crystal & space group & system & method & remark & result \\
\hline
Rh (rhodium) & Fm$\bar{3}$m, cubic & (501) face, miscut from (100), without reconstruction & PBEsol & not checked against measurements & E$_{surf}$ 3.00 J/m2 \\
densified a-SiO$_2$ & - & reaction Si-O + H2O → Si-OH + H-O of one molecule with one Si-O bond, arithmetic mean across 3 typical bonds & r²SCAN+rVV10 & this method missed its lab check on reaction energies; the glass is a bond-switching model; at some sites the attacked bond doesn't fully break & ΔE$_r$ with respect to the isolated gas molecule and the empty glass host (exothermic if < 0) 0.83 eV \\
Cl-for-O substitution in a monoclinic HfO$_2$(001) stack with TaC(001) electrodes on both sides & - & at interface 1, 2.3 Å away from the last atomic plane of the electrode, bonded to 2×Hf and 1×Ta, 7.5×10¹³ cm⁻² & PBEsol & one site in one model & electrons donated by the defect to the electrode (Bader) 0.46; net atomic charge of Cl from Bader analysis -0.66 e \\
cubic Sc2O3 & Ia-3 & B on O's site & HSE06 & this charge state isn't settled & d$_{min}$(B–O), q = +2 1.39 Å; B displacement from the ideal lattice site, charge state +2 2.13 Å; d$_{min}$(B–O), q = 0 1.46 Å; B displacement from the ideal lattice site, charge state 0 1.39 Å; d$_{min}$(B–O), q = -1 1.55 Å; B displacement from the ideal lattice site, charge state -1 1.42 Å \\
the reaction CH3CHCH* → CH3CCH* + H* on Ni(111) & - & - & optB88-vdW//rev-vdW-DF2 & the same calculation in rev-vdW-DF2 missed its lab check & activation barrier relative to the adsorbed reactant 0.37 eV \\
wurtzite GaN & P63mc & Ge on Ga's site next to a vacancy of Ga, charge -2, atom: Ge with 4 N at 1.79 to 1.91 Å, part of the defect & r2SCAN & - & ground-state q$_{Bader}$(Ge) 2.02 e \\
a Si vacancy near the interface of Si3N4 on Si(001) & - & 9.3 Å into the Si from interface 2, at a site bonded to 4 Si, Fermi level at the VBM of Si, against Si & r2SCAN & one site in one model; not checked against measurements & defect formation energy in charge state -2 5.13 eV \\
Ge-Ge bond cleavage in Ge(GeH$_3$)(OH)$_2$-GeH$_3$ (a cluster model of germanium) by OH⁻ in aqueous solution & - & 3 added explicit waters, c(etchant) = 1 mol/L, along the associative path & B3LYP-D4/C-PCM & this method missed its lab check; ωB97M-V's barriers for Ge and SiGe are far above those from measured etch rates & ΔG(lower → upper point) at T = 25 °C using the barrier-determining pair from ωB97M-V 81.3 kJ mol⁻¹ \\